Computed values

| Compound | Space group | Case | Functional | Remark | Result |
|---|---|---|---|---|---|
| Ag-In-Sn compound AgInSn2 | P4/mmm, tetragonal | Pb atom occupying an Ag lattice site (Pb_Ag), site fraction 1/9 | rev-vdW-DF2 | doubtful: it includes the strain energy of another functional's geometry | substitution energy 0.40 eV |
| Sc2MoO6 (scandium molybdenum oxide) | P42/mnm, tetragonal | (001)-oriented surface, 4.6 Å thin film | HSE06 | - | average distance from each atom to its closest neighbor 1.913 Å; slab thickness between the outermost nuclei 2.810 Å; minimum atomic pair distance r_min 1.883 Å |
| Ca2Mg10AlGa3 | C2 | - | r2SCAN | - | volume 23.2 Å³/atom |
| RbK5P2 (rubidium potassium phosphide) | P3m1, trigonal | - | OFR2 | doubtful: the gap is so narrow that the bands may be inverted | me* 0.13 m0 |
| C2 Mg1 S1 Sc4 | P-6m2, hexagonal | (11-20)-oriented surface, 6.7 Å thin film | LDA | - | electron work function 3.13 eV |
| Pt-Zn compound PtZn3 | I4/mmm, tetragonal | (100)-oriented surface, 7.5 Å thin film | PBEsol | doubtful | average DOS within approximately ±0.2 eV of the Fermi level 0.254 states/eV per atom |
| SnO2 (tin oxide) | - | ultrathin sheet | r2SCAN+D3(BJ) | - | ionisation energy 8.73 eV |
| YAlCO | R-3m | neutral Al-on-Y antisite (next to 6 O), 32-atom cell, from the pure elements | PBEsol | - | E_f 2.48 eV |
| As3 Ga5 N1 P1 | Imm2, orthorhombic | C atom occupying a N lattice site (C_N), site fraction 1/5 | vdW-DF-C09 | doubtful: it includes the strain energy of another functional's geometry | substitution energy 2.49 eV |
| Ca2AuGa | P4/mmm | (110) surface, 5.0 Å film | PBEsol | - | electron work function 2.98 eV |
| Ag12Sn2BiSb (silver tin bismuth antimonide) | I4/mmm, tetragonal | - | LDA (VWN) | doubtful: it includes the strain energy of another functional's geometry | Ag6SnSb–Ag6SnBi mixing energy (P4/mmm endmembers as reference) 1.015 meV/atom |
| CdZn2S3 | Imm2 | neutral S vacancy (next to 1 Cd and 3 Zn), 30-atom cell, from the pure elements | HSE06 | doubtful: it includes the strain energy of another functional's geometry | E_f 3.51 eV |